First-principles data

1. the reaction Al(CH3CH(CH2)CH3)3Cl* + Ti(N(CH3)2)2Cl* → Ti(CH3CH(CH2)CH3)(N(CH3)2)2Cl* + Al(CH3CH(CH2)CH3)2Cl* on Al-terminated γ-TiAl(110): rev-vdW-DF2 (remark: this method puts whole depositions too far uphill) reaction energy (each species adsorbed separately) -0.04 eV
2. C2* decomposition to 2 C* over iridium (111): r²SCAN+rVV10//rev-vdW-DF2 (remark: not checked against measurements) reaction energy (each species adsorbed separately) -1.07 eV
3. reaction RuO(dmbd)* → RuO* + dmbd* on Ru(10-11), dmbd: 2,3-dimethylbutadiene: optB88-vdW//rev-vdW-DF2 (remark: this method puts whole depositions too far uphill) reaction energy (each species adsorbed separately) -0.19 eV
4. a-Si3N4 with 4.3 NH2/nm² and 4.3 NH/nm², reaction C7H5O2* + H* → PhCOOH at a full inhibitor layer of benzoic acid (bound by PhCOOH + NH2* → C7H5O2* + NH3; 4.3 per nm²), supercell area of 1.16 nm²: r²SCAN+rVV10 (remark: this method missed its lab check on layers' densities and losses; its edge-sharing tetrahedra may be unusually reactive; one patch of a glass that a learned potential made; other bonds change too; the slab has a lower form) reaction energy (to the adsorbed products) 2.47 eV, reaction energy (to the separated products) 3.58 eV, desorption energy of the gaseous product 1.10 eV
5. the reaction CH3CH* + O* → CH3C* + OH* on Cu(111): RPBE//rev-vdW-DF2 (remark: not checked against measurements) reaction energy (each species adsorbed separately) -0.40 eV
6. surface reaction CHCCCH2CHC* + O* ⟶ CHCCCHCHC* + OH* on the Rh(211) slab: r²SCAN+rVV10//rev-vdW-DF2 (remark: not checked against measurements; the slab's lower magnetic state isn't used) reaction energy (each species adsorbed separately) -0.31 eV
7. amorphous WO3 with 4.1 OH per nm² (a model of tungsten's native oxide), reaction O-H* + MoOF4 → O-MoOF3* + HF, 1.46 nm² cell: ωB97M-V//r²SCAN+rVV10 (remark: not checked against measurements; one patch of a glass that a learned potential made) reaction energy (from the separated reactants to the adsorbed products) -0.54 eV, reaction energy (from the separated reactants to the separated products) 0.41 eV, reaction energy (from the separated reactants to the separated products, with the surface annealed) -0.16 eV, desorption energy of the gaseous product 0.95 eV
8. non-crystalline HfO2, reaction Hf-O + NH3 → Hf-NH2 + H-O of one molecule with one Hf-O bond, for one representative 2.04 Å Hf–O bond, attacked Hf coordinated by 6 O, leaving O by 3 Hf, at 103° and 140° to the breaking bond: r²SCAN on r²SCAN+rVV10 geometries (remark: the same calculation in r2SCAN+rVV10 missed its lab check on reaction energies; a learned potential made the glass; other bonds change too; the search is unsure in glasses with a metal; the attacked bond doesn't fully break; counted from a lower form of the glass) reaction energy (from the free gas and the empty glass, negative if favourable) 1.91 eV
9. elementary step MoCl5* → MoCl4* + Cl* on O-covered Mo(110) with 10.7 preadsorbed O atoms per nm², A = 1.12 nm²: optB88-vdW//rev-vdW-DF2 (remark: this method puts whole depositions too far uphill; the layer rearranges into a higher form than its reference, and a lower one may exist; it may split as it lands; a ligand has nearly left the adsorbed molecule; the layer has a lower arrangement that the search missed) reaction energy (each species adsorbed separately) -1.50 eV
10. the reaction CH2N* → CH2* + N* on Al-terminated θ-CuAl2(001): optB88-vdW//rev-vdW-DF2 (remark: not checked against measurements) reaction energy (each species adsorbed separately) -1.01 eV
11. reaction Al(dmap)I2* → Al(dmap)I* + I* on Al/Ni-terminated NiAl(110), dmap: 1-dimethylamino-2-propoxide: r²SCAN+rVV10//rev-vdW-DF2 (remark: this method puts whole depositions too far uphill; a bond is so stretched that an adsorbate may be little more than its pieces) reaction energy (each species adsorbed separately) -0.68 eV
12. hydroxylated (-111) surface of monoclinic ZrO2, with 4.5 bridging OH groups per nm², reaction O-H* + MoOCl4 → O-MoOCl3* + HCl, supercell area of 1.33 nm²: ωB97M-V//r²SCAN+rVV10 (remark: not checked against measurements) reaction energy (from the separated reactants to the separated products) -2.58 eV
13. C2H2* → 2 CH* on Hf/N-terminated HfN(100): rev-vdW-DF2 (remark: not checked against measurements; the program warned about an electronic state) reaction energy (each species adsorbed separately) 1.48 eV
14. loss of one Cl atom from adsorbed CH3Cl to the surface, forming CH3* and Cl*, on Si-terminated WSi2(112) in the tetragonal phase: RPBE//rev-vdW-DF2 (remark: not checked against measurements) reaction energy (each species adsorbed separately) -2.47 eV
15. surface dissociation step Ti(NH3)Br2* + * → Ti(NH2)Br2* + H* on N/Ti-terminated TiN(100): RPBE//rev-vdW-DF2 (remark: this method puts whole depositions too far uphill) reaction energy (each species adsorbed separately) -0.24 eV
16. the reaction cyclo[CH(SiH3)CHCHCHCH]* → (Cp)* + SiH3* on Si-terminated tetragonal MoSi2(112): r²SCAN+rVV10//rev-vdW-DF2 (remark: not checked against measurements; the surface itself rearranges) reaction energy (each species adsorbed separately) -0.18 eV